DFT results

- amorphous ternary oxide containing indium and gallium in a mole ratio of 2 to 1, In atom (bonded to 6 O; 3.62 Å from the defect) at an O vacancy holding two H (charge 0; as two H on metals; the missing O was bonded to 1 In and 2 Ga; nearest metals Ga at 2.0 Å, Ga at 2.1 Å, In at 2.4 Å, In at 2.9 Å and Ga at 3.6 Å): LAK on r²SCAN geometries (remark: such values missed their lab check, which had only other elements; a learned potential made the glass; the sign means little, as η is near 1) C_Q (e²qQ/h) of ¹¹⁵In -232 MHz
- In-Ga-Zn oxide (amorphous, 2:3:1 metal atomic ratio), In atom (bonded to 4 O; to 5 O without the defect; 3.79 Å from the defect) at an O vacancy holding one H (charge +1; as H on metal; the missing O was bonded to 1 In, 1 Ga and 2 Zn; nearest metals Zn at 1.9 Å, Zn at 2.0 Å, Ga at 2.1 Å, In at 2.4 Å and In at 3.3 Å): HSE06 on r²SCAN geometries (remark: such values missed their lab check, which had only other elements; a learned potential made the glass) C_Q (e²qQ/h) of ¹¹⁵In 632 MHz
- amorphous In₂O₃ (a-In₂O₃), In atom (bonded to 6 O; 2.03 Å from the defect) at an O vacancy (charge +2; the missing O was bonded to 3 In; nearest metals In at 2.0 Å, In at 2.1 Å, In at 2.2 Å, In at 3.4 Å and In at 3.6 Å): LAK on r²SCAN geometries (remark: such values missed their lab check, which had only other elements; a learned potential made the glass) C_Q (e²qQ/h) of ¹¹⁵In 141 MHz
- In-Ga-Zn oxide (amorphous, 3:1:1 metal atomic ratio), In atom (with a share of the trapped electrons; neighbours O at 2.21, 2.23, 2.29 and 2.42 Å; nearest metal In at 3.22 Å; 1.77 Å from the defect) at an O vacancy (charge 0; the missing O was bonded to 4 In; nearest metals In at 1.8 Å, In at 2.1 Å, In at 2.4 Å, In at 2.6 Å and In at 3.8 Å): r²SCAN (remark: such values missed their lab check, which had only other elements; a learned potential made the glass) C_Q (e²qQ/h) of ¹¹⁵In 229 MHz, asymmetry parameter of the nuclear quadrupole interaction 0.30
- amorphous In-Ga oxide (In:Ga = 3:1), In atom (bonded to 6 O; to 5 O without the defect; 3.59 Å from the defect) at an O vacancy holding one H (charge +1; as H on metal; the missing O was bonded to 4 In; nearest metals In at 1.9 Å, In at 2.3 Å, In at 2.6 Å, In at 2.8 Å and In at 3.3 Å): HSE06 on r²SCAN geometries (remark: such values missed their lab check, which had only other elements; a learned potential made the glass) C_Q (e²qQ/h) of ¹¹⁵In 247 MHz
- In-Ga-Zn oxide (amorphous, 4:1:1 metal atomic ratio), In atom (bonded to 5 O; 3.27 Å from the defect) at an O vacancy holding one H (charge +1; as H on metal; the missing O was bonded to 2 In and 1 Ga; nearest metals Ga at 1.7 Å, In at 2.4 Å, In at 2.6 Å, In at 3.3 Å and In at 3.6 Å): r²SCAN (remark: such values missed their lab check, which had only other elements; a learned potential made the glass) C_Q (e²qQ/h) of ¹¹⁵In -187 MHz, asymmetry parameter of the nuclear quadrupole interaction 0.45
- In-Ga-Zn oxide (amorphous, 3:2:1 metal atomic ratio), In atom (bonded to 5 O at 2.07 to 2.24 Å), non-defective cell, melt-quench realization 7: HSE06 on r²SCAN geometries (remark: such values missed their lab check, which had only other elements; a learned potential made the glass) C_Q (e²qQ/h) of ¹¹⁵In 369 MHz
- amorphous In-Ga oxide (In:Ga = 1:2), In atom (bonded to 7 O at 2.16 to 2.32 Å), defect-free, quenched sample 6: HSE06 on r²SCAN geometries (remark: such values missed their lab check, which had only other elements; a learned potential made the glass) C_Q (e²qQ/h) of ¹¹⁵In -72 MHz
- In-Ga-Zn oxide (amorphous, 1:4:1 metal atomic ratio), In atom (bonded to 5 O at 2.05 to 2.19 Å), non-defective cell, melt-quench realization 7: HSE06 on r²SCAN geometries (remark: such values missed their lab check, which had only other elements; a learned potential made the glass) C_Q (e²qQ/h) of ¹¹⁵In -145 MHz
- amorphous ternary oxide containing indium and zinc in a mole ratio of 5 to 1, In atom (with a share of the trapped electrons; neighbours O at 2.14, 2.18, 2.23, 2.32 and 2.45 Å; nearest metal In at 3.03 Å; 2.69 Å from the defect) at interstitial H (charge -1; as a hydroxyl; nearest metals In at 2.6 Å, In at 2.7 Å, In at 2.7 Å, In at 3.0 Å and In at 3.1 Å): HSE06 on r²SCAN geometries (remark: such values missed their lab check, which had only other elements; a learned potential made the glass; it may ionize in a larger cell; metals trap two of the electrons, and in HSE06 such forms are almost never as stable as charge +1; includes a lasting rearrangement of the glass) C_Q (e²qQ/h) of ¹¹⁵In -200 MHz, asymmetry parameter of the nuclear quadrupole interaction 0.66
- amorphous In-Ga oxide (In:Ga = 1:1), In atom (bonded to 5 O; 3.27 Å from the defect) at an O vacancy holding two H (charge 0; as two H on metals; the missing O was bonded to 2 In and 2 Ga; nearest metals Ga at 2.2 Å, Ga at 2.2 Å, In at 2.3 Å, In at 2.8 Å and In at 3.4 Å): HSE06 on r²SCAN geometries (remark: such values missed their lab check, which had only other elements; a learned potential made the glass) C_Q (e²qQ/h) of ¹¹⁵In -85 MHz
- In-Ga-Zn oxide (amorphous, 2:1:2 metal atomic ratio), In atom (bonded to 6 O; 2.37 Å from the defect) at an O vacancy (charge +2; the missing O was bonded to 2 In and 1 Zn; nearest metals In at 1.7 Å, In at 2.4 Å, Zn at 2.8 Å, Ga at 3.1 Å and Zn at 3.5 Å): LAK on r²SCAN geometries (remark: such values missed their lab check, which had only other elements; a learned potential made the glass) C_Q (e²qQ/h) of ¹¹⁵In -216 MHz
- amorphous ternary oxide containing indium and zinc in a mole ratio of 2 to 1, In atom (bonded to 5 O; 2.78 Å from the defect) at interstitial H (charge +1; as a hydroxyl; nearest metals Zn at 2.3 Å, In at 2.6 Å, In at 2.7 Å, In at 2.7 Å and In at 2.8 Å): LAK on r²SCAN geometries (remark: such values missed their lab check, which had only other elements; a learned potential made the glass; the structure isn't a minimum in HSE06) C_Q (e²qQ/h) of ¹¹⁵In 280 MHz
- amorphous ternary oxide containing indium and zinc in a mole ratio of 1 to 1, In atom (bonded to 6 O; 3.92 Å from the defect) at interstitial H (charge -1; as H on metal; nearest metals In at 1.9 Å, In at 2.0 Å, In at 2.6 Å, In at 3.2 Å and In at 3.5 Å): r²SCAN (remark: such values missed their lab check, which had only other elements; a learned potential made the glass; usually not the lowest form at this charge; the sign means little, as η is near 1) C_Q (e²qQ/h) of ¹¹⁵In -80 MHz, asymmetry parameter of the nuclear quadrupole interaction 0.91